With r²SCAN, we obtain for a vacant C site at the Si-core 90° Shockley partial dislocation in SiC (silicon carbide) (F$\bar{4}$3m) (Burgers vector 1/6⟨112⟩, line along ⟨110⟩, glide plane (111), core structure: glide set, with the double-period reconstruction, one defect per 12.3 Å of line) a core-centre distance of the minimum-energy site, charge +2 of 0.4 angstrom and an excess Voronoi cell volume in the defect-free core at its preferred segregation site (charge state +2) of 0.9 %.